Within DFT-HSE06, Chevrel-phase Mo₃MgSe₄ (space group P-1) is found to have a calculated band gap of 1.92 eV.